orthorhombic MgNiO₂ [Pmmm] (ε_[001] = -3%, uniaxial) was studied in HSE, where its total magnetic moment per atom equals 0.0 Bohr magnetons per atom. orthorhombic CoMnNi₄ [Pmm2] was studied in GGA-PBEsol, where its total magnetic moment per atom equals 1.0 Bohr magnetons per atom. Within r²SCAN, orthorhombic CoNiRuW [Pmmm] (+2% (001) biaxial strain) is found to have a total magnetic moment per atom of 0.3 Bohr magnetons per atom. tetragonal BaFMnP [P4/nmm] was studied in LDA, where its total magnetic moment per atom equals 0.9 Bohr magnetons per atom.